Computed values

Q: What does r2SCAN+U give for KNaCuSi4O10 in P-1?
A: The Vzz(K) is 2.67 ×10²¹ V/m², the asymmetry parameter of the electric field gradient at K is 0.95, the unsigned quadrupole coupling constant (QCC) of K is 3.89 MHz, the highest ν_NQR(K) is 2.21 MHz, the Vzz(Na) is -1.51 ×10²¹ V/m² and the asymmetry parameter of the electric field gradient at Na is 0.47.

Q: What does DFT (r2SCAN) give for Na2C2O4 in P2_1/c?
A: The Vzz(Na) is 0.98 ×10²¹ V/m², the asymmetry parameter of the electric field gradient at Na is 0.83, the unsigned quadrupole coupling constant (QCC) of Na is 2.47 MHz, the highest ν_NQR(Na) is 1.37 MHz, the Vzz(C) is 3.93 ×10²¹ V/m² and the asymmetry parameter of the electric field gradient at C is 0.22.

Task: estimate the DFT (r2SCAN) result for Ba3AgAl in P2_1/m.
Answer: Vzz(Ag) 3.66 ×10²¹ V/m², asymmetry parameter of the electric field gradient at Ag 0.60, Vzz(Al) 1.53 ×10²¹ V/m², asymmetry parameter of the electric field gradient at Al 0.69, unsigned quadrupole coupling constant (QCC) of Al 5.43 MHz and highest ν_NQR(Al) 1.51 MHz

Q: What does DFT (r2SCAN) give for La3FeIn3Ge2 in P-62m?
A: The Vzz(In) is -12.5 ×10²¹ V/m², the asymmetry parameter of the electric field gradient at In is 0.12, the unsigned quadrupole coupling constant (QCC) of In is 234 MHz, the highest ν_NQR(In) is 38.9 MHz, the Vzz(Ge) is -11.5 ×10²¹ V/m² and the asymmetry parameter of the electric field gradient at Ge is 0.03.

Task: estimate the DFT (r2SCAN) result for PrCdGa in P-62m.
Answer: Vzz(Cd) -3.61 ×10²¹ V/m² and asymmetry parameter of the electric field gradient at Cd 0.71

Task: estimate the r2SCAN+rVV10 result for CaZnSb2 in Pnma.
Answer: Vzz(Ca) 0.47 ×10²¹ V/m², asymmetry parameter of the electric field gradient at Ca 0.38, unsigned quadrupole coupling constant (QCC) of Ca 0.460 MHz, highest ν_NQR(Ca) 0.097 MHz, Vzz(Zn) -1.29 ×10²¹ V/m² and asymmetry parameter of the electric field gradient at Zn 0.20

Task: estimate the r2SCAN+rVV10 result for RbGaSn2F8 in P-1.
Answer: Vzz(Rb) 7.20 ×10²¹ V/m², asymmetry parameter of the electric field gradient at Rb 0.37, unsigned quadrupole coupling constant (QCC) of Rb 23.2 MHz, highest ν_NQR(Rb) 11.9 MHz, Vzz(Ga) 2.52 ×10²¹ V/m² and asymmetry parameter of the electric field gradient at Ga 0.78

Q: What does r2SCAN+U give for Fe(H2PO4)3 in R-3c?
A: The Vzz(P) is -2.96 ×10²¹ V/m² and the asymmetry parameter of the electric field gradient at P is 0.61.